We ran HISS on a complex of bromine with a Si dangling bond (back-bonded to 2 Si + 1 O) in the near-interface region of HfO<sub>2</sub> on Si(001) (0.5 Å into the Si from interface 1, the upper (001) face of Si against HfO2) (remark: one site in one model; the site was built around H, so may be tight; a lower structure may be missing; the passivant also bonds to other atoms; not checked against measurements) and found that its passivation reaction energy (negative if exothermic) exchanging atoms with Br2 molecules (Fermi level at mid-gap of Si) is -1.93 eV and its passivation reaction energy (negative if exothermic) from HBr, releasing 1/2 H2 (Fermi level at mid-gap of Si) is -1.36 eV.